Calculated properties

Compound  Symmetry  Method  Result
Mg5CdO6  C2/m  r2SCAN  hole mass (at 35° from the normal to the ab plane) 0.69 m_e; hole mass (along b) 1.4 m_e; hole mass (at 35° from a) 6.2 m_e
BaN2Br2  P-3m1  r²SCAN+rVV10  hole mass (in the ab plane) 8.3 m_e; hole mass (along c) 10 m_e
HfGeBr6  C2/m  r²SCAN+rVV10  hole mass (at 2° from [101]) 0.26 m_e; hole mass (along [10−1]) 0.63 m_e; hole mass (along b) 3.2 m_e
BiCrBr6  C2  r²SCAN+U+rVV10  hole mass (at 10° from [101]) 1.5 m_e; hole mass (along b) 3.9 m_e; hole mass (at 12° from [10−1]) 9.2 m_e
NaLiGeBr4  Imma  r²SCAN+rVV10  hole mass (along c) 0.61 m_e; hole mass (along a) 2.0 m_e; hole mass (along b) 3.8 m_e
AuInSnS3  Cmcm  r2SCAN  hole mass (along b) 0.27 m_e; hole mass (along c) 0.61 m_e; hole mass (along a) 0.99 m_e
PrZn3As3  P63/mmc  r2SCAN  hole mass (in the ab plane) 0.33 m_e; hole mass (along c) 0.65 m_e
C11H12Cl2N2S2  Fdd2  r²SCAN+rVV10  hole mass (along c) 3.5 m_e; hole mass (along b) 13 m_e; hole mass (along a) 21 m_e
NaAcMo2O8  I-4  r2SCAN  hole mass (in the ab plane) 2.8 m_e; hole mass (along c) 16 m_e
Gadox (Gd2O2S)  -  r2SCAN  hole mass (in the ab plane) 0.92 m_e; hole mass (along c) 4.9 m_e
Ca3Ti2O7  Cmc21  r2SCAN  hole mass (along c) 5.3 m_e; hole mass (along b) 6.3 m_e; hole mass (along a) 16 m_e
K2TbYTe4  P2/m  r²SCAN+rVV10  hole mass (along a) 0.38 m_e; hole mass (along b) 0.38 m_e; hole mass (normal to the ab plane) 2.2 m_e
C2H3K2O5P  P21/c  r²SCAN+rVV10  hole mass (along b) 30 m_e
CsKMnF4  I4mm  r²SCAN+U  hole mass (in the ab plane) 29 m_e
HgIn2Se3S  P1  r²SCAN+rVV10  hole mass (at 18° from c) 0.52 m_e; hole mass (at 4° from [1−10]) 0.72 m_e; hole mass (along [11−1]) 1.2 m_e
Ca3MoN4  Pnma  r2SCAN  hole mass (along b) 1.0 m_e; hole mass (along a) 3.1 m_e; hole mass (along c) 22 m_e
Cs2K4Zn2O5  C2/m  r2SCAN  hole mass (along [10−1]) 14 m_e
SrSmAlO4  I4mm  r2SCAN  hole mass (in the ab plane) 0.95 m_e; hole mass (along c) 22 m_e
CsBiCdTe3  Cmcm  r²SCAN+rVV10  hole mass (along a) 0.35 m_e; hole mass (along b) 0.77 m_e; hole mass (along c) 1.8 m_e
Li2ZnAt4  I-42m  r²SCAN+rVV10  hole mass (in the ab plane) 1.4 m_e; hole mass (along c) 1.3 m_e
Gd6RhCl10  P-1  r²SCAN+rVV10  hole mass (at 3° from b) 1.4 m_e; hole mass (at 7° from a) 2.8 m_e; hole mass (at 5° from the normal to the ab plane) 19 m_e
TlEuCl3  Cmcm  r²SCAN+rVV10  hole mass (along c) 17 m_e; hole mass (along a) 18 m_e
Tl2MnBrCl3  Immm  r²SCAN+U+rVV10  hole mass (along c) 1.6 m_e; hole mass (along b) 3.4 m_e; hole mass (along a) 4.1 m_e
C18H28N2O9  C2  r²SCAN+rVV10  hole mass (along b) 6.0 m_e; hole mass (at 7° from [10−1]) 8.5 m_e; hole mass (at 25° from [101]) 11 m_e